{"compound": "ScRu3Be2Al6", "space_group": "P6/mmm", "method": "DFT-PBEsol", "G [GPa]": 98, "Young's modulus E [GPa]": 242}
{"compound": "Cs2ThO3", "space_group": "C2/m", "method": "r2SCAN+rVV10", "G [GPa]": 24, "Young's modulus E [GPa]": 63}
{"compound": "HfCoPt6", "space_group": "Fm-3m", "method": "DFT (r2SCAN)", "G [GPa]": 92, "Young's modulus E [GPa]": 245}
{"compound": "KSc2ThTe2", "space_group": "P4/mmm", "method": "DFT (r2SCAN)", "G [GPa]": 27, "Young's modulus E [GPa]": 66}
{"compound": "SrLaInSeS3", "space_group": "Pnma", "method": "r2SCAN+rVV10", "G [GPa]": 31, "Young's modulus E [GPa]": 80}
{"compound": "BaCu2O4", "space_group": "P4/mbm", "method": "r2SCAN+U", "G [GPa]": 24, "Young's modulus E [GPa]": 64}
{"compound": "NaBiO3", "space_group": "Pnma", "method": "DFT (r2SCAN)", "G [GPa]": 69, "Young's modulus E [GPa]": 169}
{"compound": "MgBe2F6", "space_group": "C2/c", "method": "DFT (r2SCAN)", "G [GPa]": 9, "Young's modulus E [GPa]": 21}
{"compound": "BaLa9As8SeS", "space_group": "Pmmm", "method": "r2SCAN+rVV10", "G [GPa]": 42, "Young's modulus E [GPa]": 104}
{"compound": "Rb9Sc8O16", "space_group": "Cmmm", "method": "r2SCAN+rVV10", "G [GPa]": 17, "Young's modulus E [GPa]": 42}
{"compound": "Sc2Ti3C2N3", "space_group": "I4/mmm", "method": "DFT (r2SCAN)", "G [GPa]": 192, "Young's modulus E [GPa]": 455}
{"compound": "Y4Sc3S8", "space_group": "R-3m", "method": "DFT (r2SCAN)", "G [GPa]": 57, "Young's modulus E [GPa]": 140}
{"compound": "K2Zn3O4", "space_group": "C2/c", "method": "DFT (r2SCAN)", "G [GPa]": 30, "Young's modulus E [GPa]": 77}
{"compound": "ordered Cd0.5Zn0.5GeO3", "space_group": "R-3", "method": "DFT (r2SCAN)", "G [GPa]": 55, "Young's modulus E [GPa]": 149}
{"compound": "Mn2Al3Si", "space_group": "C2", "method": "DFT (r2SCAN)", "G [GPa]": 72, "Young's modulus E [GPa]": 178}
{"compound": "HgTiTeO6", "space_group": "Pna2_1", "method": "DFT (r2SCAN)", "G [GPa]": 56, "Young's modulus E [GPa]": 143}
{"compound": "Mg8CdMo15O32", "space_group": "Cm", "method": "r2SCAN+U", "G [GPa]": 44, "Young's modulus E [GPa]": 122}
{"compound": "NbW3", "space_group": "Cmcm", "method": "DFT (r2SCAN)", "G [GPa]": 126, "Young's modulus E [GPa]": 330}
{"compound": "BeGaBr3", "space_group": "P21/c", "method": "DFT (r2SCAN)", "G [GPa]": 6, "Young's modulus E [GPa]": 15}
{"compound": "Au2CuAl", "space_group": "Fm-3m", "method": "DFT (r2SCAN)", "G [GPa]": 30, "Young's modulus E [GPa]": 84}
{"compound": "Ti22Ta2O49", "space_group": "Pm", "method": "r2SCAN+U", "G [GPa]": 61, "Young's modulus E [GPa]": 165}
{"compound": "Ba2Sr2AuBi2", "space_group": "R-3m", "method": "r2SCAN+rVV10", "G [GPa]": 13, "Young's modulus E [GPa]": 33}
{"compound": "Bi6CuZr6S19Cl5", "space_group": "P2_1/m", "method": "r2SCAN+rVV10", "G [GPa]": 17, "Young's modulus E [GPa]": 44}
{"compound": "SrSnAs", "space_group": "P4/nmm", "method": "DFT-PBEsol", "G [GPa]": 23, "Young's modulus E [GPa]": 58}
{"compound": "Tc5Si3", "space_group": "I4/mcm", "method": "DFT (r2SCAN)", "G [GPa]": 113, "Young's modulus E [GPa]": 298}
{"compound": "KCuTe", "space_group": "P6_3/mmc", "method": "DFT (r2SCAN)", "G [GPa]": 21, "Young's modulus E [GPa]": 52}
{"compound": "Ti4WGe5Sb5", "space_group": "P4/n", "method": "DFT (r2SCAN)", "G [GPa]": 89, "Young's modulus E [GPa]": 213}
{"compound": "LiPrCo26Ni14Al4B12", "space_group": "R3m", "method": "DFT (r2SCAN)", "G [GPa]": 99, "Young's modulus E [GPa]": 256}
{"compound": "NiRuP", "space_group": "P-62m", "method": "DFT (r2SCAN)", "G [GPa]": 52, "Young's modulus E [GPa]": 147}
{"compound": "LiTa3Os4", "space_group": "R-3m", "method": "DFT (r2SCAN)", "G [GPa]": 136, "Young's modulus E [GPa]": 350}
{"compound": "BaCo2Al9", "space_group": "P6/mmm", "method": "DFT (r2SCAN)", "G [GPa]": 70, "Young's modulus E [GPa]": 167}
{"compound": "Mg7MoSn8Sb16", "space_group": "P-4", "method": "r2SCAN+rVV10", "G [GPa]": 17, "Young's modulus E [GPa]": 45}